Within PET-MAD-S 1.6 (machine-learned potential), monoclinic Si$_{4}$GeSn$_{3}$ (P2) (+1.2% [001] uniaxial strain) is found to have a strain energy of 0.769 meV/atom and a uniaxial stress (tension positive) of 0.812 GPa.
TiMoC (Pmn21) was studied in r2SCAN, where its density of states N(E) averaged over approximately E$_{F}$ ± 0.2 eV equals 0.307 states/eV per atom, its orientationally averaged unscreened plasma frequency equals 1.596 eV and its direction-averaged resistivity scaling figure of merit (ρ$_{0λ}$) equals 60.20 10⁻¹⁶ Ω m².
Within PBEsol, orthorhombic Nb$_{5}$Cr (Cmmm) (biaxially strained by -1.2% in the (010) plane) is found to have a min. optical phonon freq. at Γ (imag. as negative) of 122.9 cm^-1.
Within LDA, ordered In0.25Ga0.25Al0.5Sb (Cm) is found to have an E$_{f}$ of -0.13 eV atom⁻¹.
W2RuPt (I4/mmm) was studied in r2SCAN, where its calculated band-gap energy equals 0.00 eV.
Within r2SCAN, tetragonal SrYRu$_{2}$Ge$_{2}$ (P4mm) is found to have a phonon resistivity ρ$_{ph}$ perpendicular to c at room temperature of 95.41 μΩ-cm, a phonon resistivity ρ$_{ph}$ parallel to c at room temperature of 95.72 μΩ-cm, a λ$_{ep}$ of 0.408 and a conduction-electron mean free path at room temperature of 2.714 nm.
Lu2CCl2 (R-3m) (at 3 GPa) was studied in r²SCAN+D3(BJ), where its min. optical phonon freq. at Γ (imag. as negative) equals 97.03 cm^-1.
K2LiAs (R3m) was studied in PBEsol, where its single-crystal elastic constant C33 equals 5.11 GPa, its single-crystal elastic constant C44 equals 8.13 GPa, its Poisson's ratio from the Hill-averaged bulk and shear moduli equals 0.195, its v$_{L}$ (polycrystal) equals 2.992 km s⁻¹, its isotropic aggregate V$_{S}$ equals 1.842 km s⁻¹ and its Θ$_{D}$ (elastic) equals 194.9 K.
CrP2 (P-6m2) was studied in WC, where its Voigt–Reuss–Hill shear modulus equals 79.58 GPa, its Young's modulus (Voigt–Reuss–Hill average) equals 202.3 GPa, its single-crystal elastic constant C11 equals 188.5 GPa, its single-crystal elastic constant C12 equals 90.64 GPa, its single-crystal elastic constant C13 equals 97.21 GPa and its single-crystal elastic constant C33 equals 486.6 GPa.
Zr3CuAu2Ga3Sn3 (P-1) was studied in MS-PBEl, where its density of states N(E) averaged over approximately E$_{F}$ ± 0.4 eV equals 0.400 states/eV per atom.
MgCN2 (Pnma) was studied in PBEsol, where its min. optical phonon freq. at Γ (imag. as negative) equals 107.7 cm^-1, its isotropic average of the lattice thermal conductivity tensor at room temperature equals 12.73 W/(m K) and its lattice thermal conductivity (κ$_{xx}$ + κ$_{yy}$ + κ$_{zz}$)/3 at room temperature with one isotope per element equals 13.09 W/(m K).
Within PBEsol, trigonal In$_{2}$Al$_{4}$P$_{5}$Bi (P3m1) is found to have a bulk modulus K of 69 GPa.
Within PBEsol, trigonal Sc$_{2}$InGaO$_{6}$ (P-3m1) (at 3 GPa) (remark: without LO-TO splitting) is found to have a top zone-centre optical mode of 669 cm^-1.
Within GW (G₀W₀@PBE), trigonal Ga$_{3}$P$_{2}$As (P3m1) (biaxially strained by -0.75% in the (0001) plane) is found to have a calculated band-gap energy of 1.77 eV.
tetragonal nickel oxide (P4$_{2}$/mmc) was studied in PBEsol+DMFT, where its max. long-lived d moment (PM state) equals 1.801 Bohr magnetons and its max. instantaneous d moment equals 1.858 Bohr magnetons.
Within r2SCAN, rhombohedral Ti$_{3}$W$_{2}$Si$_{2}$C$_{7}$ (R3m) is found to have a density of 6.316 g/cm³, a mean distance to the closest neighbouring atom of 1.964 Å, a unit cell dimension a of 3.213 Å, a cell parameter along the c axis of 57.47 Å and an average W-site bond length (4 nearest neighbors) of 2.022 Å.